Computed values

According to r²SCAN, Sr3Fe2O4Br2 in I4/mmm has a bulk elastic modulus of 43 GPa.
According to PET-OMAD-S (machine-learned potential), Cd4 Pb1 S3 Se2 in C2/m, #12 has a bulk elastic modulus of 66 GPa.